First-principles data

The reaction Zr* + F* + HNMe2(g) → Zr(NMe2)* + HF(g) at a top Zr atom (originally bonded to 6 F) on amorphous ZrF4 (1.39 nm² cell) was studied in ωB97M-V//r²SCAN+rVV10 (remark: not checked against measurements; one site of one small amorphous model), where its reaction energy of the ligand's uptake equals 0.75 eV.